DFT results

Task: estimate the hybrid DFT (HSE06) result for InAsS3Se [P1].
Answer: Debye temperature derived from elastic moduli 183.1 K

Q: What does DFT (r2SCAN) give for PbMoO4 [I41/amd]?
A: The Debye temperature derived from elastic moduli is 224.4 K.
In experiments on PbMoO4 (I41/a), the Debye temperature is 190 K (from elastic constants).

Task: estimate the DFT-PBEsol result for Sc2AgAsSe2 [I-4m2].
Answer: Debye temperature derived from elastic moduli 136.8 K

Q: What does DFT (r2SCAN) give for AlInPSb [P3m1]?
A: The Debye temperature derived from elastic moduli is 289.3 K.